First-principles data

| formula | case | functional | remark | result |
|---|---|---|---|---|
| isolated system of one neutral calcium atom and one neutral bismuth atom | lowest electronic state found, relative to the separate atoms | scalar-relativistic MP2 | not checked against measurements | interaction energy (0.4 Å apart) 4399.9 eV; interaction energy (0.45 Å apart) 3125.1 eV; interaction energy (0.5 Å apart) 2288.8 eV; interaction energy (0.6 Å apart) 1305.6 eV; interaction energy (0.7 Å apart) 770.4 eV; interaction energy (0.8 Å apart) 474.4 eV |
| isolated system of one neutral nitrogen atom and one neutral strontium atom | lowest electronic state found, relative to the separate atoms | scalar-relativistic CCSD(T) | not checked against measurements | interaction energy (1.1 Å apart) 25.64 eV; interaction energy (1.2 Å apart) 15.39 eV; interaction energy (1.3 Å apart) 9.256 eV; interaction energy (1.4 Å apart) 5.463 eV; interaction energy (1.5 Å apart) 3.010 eV; interaction energy (1.6 Å apart) 1.375 eV |
| isolated system of one neutral lithium atom and one neutral scandium atom | lowest electronic state found, relative to the separate atoms | scalar-relativistic r2SCAN | not checked against measurements | interaction energy (0.7 Å apart) 75.64 eV; interaction energy (0.8 Å apart) 49.88 eV; interaction energy (0.9 Å apart) 32.55 eV; interaction energy (1 Å apart) 21.06 eV; interaction energy (1.1 Å apart) 13.64 eV; interaction energy (1.2 Å apart) 8.925 eV |
| isolated system of one neutral argon atom and one neutral iodine atom | lowest electronic state found, relative to the separate atoms | scalar-relativistic ωB97M-V | not checked against measurements | interaction energy (3.25 Å apart) 0.011 eV; interaction energy (3.5 Å apart) -0.020 eV |